Computed values

| formula | case | theory | remark | C 1s core-level binding energy (CLBE, from the surface's pre-adsorption vacuum level, aligned to one measured peak) [eV] |
|---|---|---|---|---|
| fluorinated (-111) surface of monoclinic HfO2 with 18.3 F atoms per nm² | C atom (bonded to 3 H and N; C-N 1.46 Å; one of 2 alike) of intact adsorbed Hf(NEtMe)4, coverage 0.76 per nm² | HSE06 ΔSCF on r2SCAN+rVV10 geometries | its lab check passed, but had no case like this; the surface is metastable, as it has a lower form; a bond of the surface opens | 291.22 |
| F-covered α-cristobalite SiO2(101) (F coverage = 4.9 nm⁻²) | C atom (in C9H17N2Zr; bonded to 3 H and N; one of 4 alike) of reacted ZrCp(NMe2)3 (split into C9H17FN2Zr (with F from the slab, with no bond to the surface) and C2H6N (on Si)), coverage 0.61 per nm² | PBEsol ΔSCF on r2SCAN+rVV10 geometries | its lab check passed, but had no case like this; other products may be lower | 291.21 |